Calculated properties

r2SCAN+rVV10 predicts that the reaction [C6H6N]* + Hf(NMe2)4 → NMe2* + [C6H6N]Hf(NMe2)3 (Hf(NMe2)4 = tetrakis(dimethylamido)hafnium) at a full inhibitor layer of aniline (bound by aniline → C6H6N* + ½ H2; 3.9 per nm²) on clean Cu(100) surface (in-plane cell area 1.01 nm²) (remark: a surface atom is drawn up, over an unknown barrier; an inhibitor lifts off the surface, over an unknown barrier; an unconfirmed saddle) has a reacting Hf-N distance at the transition state (shorter of two) of 2.26 Å, a reacting Hf-N distance at the transition state (longer of two) of 3.26 Å, a reacting N-Cu distance at the transition state (shorter of two) of 1.84 Å and a reacting N-Cu distance at the transition state (longer of two) of 1.92 Å.